Calculated properties

Task: estimate the r2SCAN+rVV10//rev-vdW-DF2 result for the reaction Mo(PhEt)* → Mo* + PhEt* on Mo(110) (PhEt: ethylbenzene) (remark: the same calculation in rev-vdW-DF2 missed its lab check).
Answer: activation barrier relative to the adsorbed reactant 0.51 eV

Q: What does RPBE//rev-vdW-DF2 give for H atom transfer from adsorbed CF$_2$CCHC(CF$_2$)OH to the Al-terminated θ-CuAl$_2$(001) surface, leaving CF$_2$CCHC(CF$_2$)O*?
A: The activation barrier relative to the adsorbed reactant is 0.90 eV and the apparent activation energy relative to the gas-phase reactant is -1.02 eV.

Task: estimate the r2SCAN+rVV10//rev-vdW-DF2 result for the reaction Al(hfac)* → Al* + hfac* on Ru(0001) (hfac: hexafluoroacetylacetonate) (remark: the same calculation in rev-vdW-DF2 missed its lab check).
Answer: activation barrier relative to the adsorbed reactant 1.59 eV

Task: estimate the rev-vdW-DF2 result for the ligand-loss step on N/Ti-terminated TiN(100) (Ti(HN(CH$_3$)$_2$)(NH$_2$)* → Ti(NH$_2$)* + HN(CH$_3$)$_2$*) (remark: this method missed its lab check).
Answer: activation barrier relative to the adsorbed reactant 0.98 eV

Task: estimate the RPBE//rev-vdW-DF2 result for CH$_3$F* → CH$_3$* + F* on the Si-terminated (10-11) surface of hexagonal MoSi$_2$.
Answer: activation barrier relative to the adsorbed reactant 0.89 eV and apparent activation energy relative to the gas-phase reactant 0.97 eV

Q: What does optB88-vdW//rev-vdW-DF2 give for WO$_2$I$_2$(a) → WO$_2$I(a) + I(a) on the W(110) facet (remark: the same calculation in rev-vdW-DF2 missed its lab check)?
A: The activation barrier relative to the adsorbed reactant is 0.19 eV and the apparent activation energy relative to the gas-phase reactant is -5.09 eV.

Q: What does rev-vdW-DF2 give for the reaction Mo((CH3)3CN)(NH)* → Mo((CH3)3CN)* + NH* on Mo/N-terminated β-Mo2N(001) (remark: this method missed its lab check; the program warned about an electronic state)?
A: The activation barrier relative to the adsorbed reactant is 1.53 eV.

Task: estimate the r2SCAN+rVV10//rev-vdW-DF2 result for the bond scission of adsorbed CH$_3$NH$_2$ that gives CH$_3$* and NH$_2$* on the Si-terminated (111) surface of CoSi$_2$ (remark: the same calculation in rev-vdW-DF2 missed its lab check).
Answer: activation barrier relative to the adsorbed reactant 1.84 eV and apparent activation energy relative to the gas-phase reactant 0.46 eV

Q: What does r2SCAN+rVV10//rev-vdW-DF2 give for SiClI(ads) → SiCl(ads) + I(ads) on Si-terminated TaSi$_2$(10-12) (remark: the same calculation in rev-vdW-DF2 missed its lab check)?
A: The activation barrier relative to the adsorbed reactant is 0.04 eV.

Q: What does r2SCAN+rVV10//rev-vdW-DF2 give for bond scission in adsorbed CCHCHC to give 2 CHC* on the Al/Ir-terminated surface of IrAl(110) (remark: the same calculation in rev-vdW-DF2 missed its lab check)?
A: The activation barrier relative to the adsorbed reactant is 1.82 eV.

Q: What does optB88-vdW//rev-vdW-DF2 give for the reaction SiClI3* → SiI3* + Cl* on Si-terminated C49-TiSi2(021) (axes a < c < b) (remark: the same calculation in rev-vdW-DF2 missed its lab check; the path may rise further; only an estimate, as no saddle converged; further bonds break past the saddle)?
A: The activation barrier relative to the adsorbed reactant is 0.21 eV and the apparent activation energy relative to the gas-phase reactant is -0.53 eV.

Task: estimate the RPBE//rev-vdW-DF2 result for the dissociation of adsorbed SiCl$_4$ into adsorbed SiCl$_3$ and Cl on Ni/Si-terminated NiSi(010) (b < a < c setting) (remark: the reactant is unbound in this method, so this means little).
Answer: activation barrier relative to the adsorbed reactant 0.82 eV

Task: estimate the r2SCAN+rVV10//rev-vdW-DF2 result for the reaction Pt(acac)* → Pt(CH3C(O)CHC(CH2)O)* + H* on Si-terminated PtSi(011) (axes b < a < c) (acac: acetylacetonate) (remark: the same calculation in rev-vdW-DF2 missed its lab check; the barrier may be too low, as DFT didn't follow the whole path).
Answer: activation barrier relative to the adsorbed reactant 1.05 eV

Task: estimate the rev-vdW-DF2 result for the bond scission of adsorbed Al(CH$_3$)Cl that gives AlCl* and CH$_3$* on the Al-terminated (100) surface of RuAl (remark: this method missed its lab check).
Answer: activation barrier relative to the adsorbed reactant 0.65 eV

Q: What does r2SCAN+rVV10//rev-vdW-DF2 give for AlFI(ads) → AlI(ads) + F(ads) on Al-terminated Al$_3$Ta(110) (remark: the same calculation in rev-vdW-DF2 missed its lab check)?
A: The activation barrier relative to the adsorbed reactant is 0.75 eV.

Q: What does rev-vdW-DF2 give for SiH$_2$(a) → SiH(a) + H(a) on the Cu(111) facet (remark: this method missed its lab check)?
A: The activation barrier relative to the adsorbed reactant is 0.25 eV.